DFT results

SrLa₂P₂Cl₂ (Cc), -0.5% biaxial strain parallel to (001) | PET-MAD-S 1.6 (machine-learned potential) | cell volume per atom: 26.6 Å³ per atom
Bi₂SbTe₃ (P3m1), +1% biaxial strain parallel to (0001) | PBE+D3(BJ) (remark: doubtful: the gap is so narrow that the bands may be crossed or inverted) | computed min. direct gap: 0.132 eV